LDA on r2SCAN+rVV10 geometries gives a short-circuited Mo(110)/wurtzite Al0.67Sc0.33N(0001)/Mo(110) capacitor (8 cation planes thick, ordered alloy with zigzag chains of the rarer cation, at +2% biaxial strain, bcc Mo strained to fit the film, abrupt single-domain model) (remark: the same calculation in r2SCAN+rVV10 missed its lab check; the electrode is strained by up to 5.7%; includes any change in the interface's bonding) an n-type SBH difference between polarization states (away from minus toward the electrode) of -0.20 eV.